Computed values

Q: What does PBE0 give for FeSi-type ruthenium monosilicide [P2_13]?
A: The ΔHf is -0.90 eV/atom.
When RuSi (phase not stated) is measured, the formation enthalpy is -84.5 kJ/mol (298 K).

Q: What does r²SCANh give for tetragonal lithium aluminum ditelluride [I-42d]?
A: The ΔHf is -0.90 eV/atom.